Simulation summary

P42/nmc tetragonal ZrO2, Lu on 6.25% of cation sites, compensating O vacancies on 1.56% of O sites (clamped to the polar phase's (111) plane at +2% biaxial strain, in its own lowest orientation, one quasi-random Zr30Lu2O63 cell) was studied in r2SCAN+rVV10 (remark: the tetragonal cell is distorted, and is tetragonal only on average), where its mass density equals 6.184 g/cm^3 and its effective polar-mode frequency equals 185 cm⁻¹. Antisite disorder in LiAl [Fd-3m] (long-range order parameter 0.00, where 1 is ordered and 0 random) was studied in PBEsol (remark: a cell changed shape, which a film might not allow), where its ρ equals 1.73 g/cm^3 and its volume change relative to the perfect crystal with the same number of lattice sites (uncertainty at least 0.5 percentage points) equals 2.2 %.